Calculated properties

Compound	Symmetry	Case	Functional	Softest optical mode frequency at q = 0 (negative if unstable) [1/cm]
Pt2V3Re3	P-6m2, no. 187	-	PET-OMat-S (machine-learned potential)	77.32
CdAgN	P-6m2, no. 187	-	DFT-PBEsol	46.16
Al6N5Sb	P3m1, no. 156	-	PET-OMat-S (machine-learned potential)	23.65
Pb2TiSnO6	P4/mmm	-	DFT-PBE	-213.2
1T-TaS2	-	-	PBE+D3(BJ)	228.5
BiSb	R3m	+4.5% biaxial strain in the (11-20) plane	PET-OMat-S (machine-learned potential)	99.37
Ru2GeSi	Pmn21	-	DFT-PBE	119.5
zinc-blende ZnS	F-43m	+4.5% shear strain between [110] and [001]	Stillinger-Weber (force field)	468.8
AlGa2As3	P3m1, no. 156	(10-10) in-plane biaxial strain of -2.4%, no out-of-plane cell relaxation	GFN1-xTB (tight binding)	38.28
wurtzite AlSb	-	(11-20)-plane biaxial strain: +1%	DFT-PBEsol	45.76
TaNiSi	F-43m	-	MACE-MPA-0 (machine-learned potential)	189.8
SiGe	Pmma, no. 51	(100)-plane biaxial strain: -1.2%	GFN1-xTB (tight binding)	78.35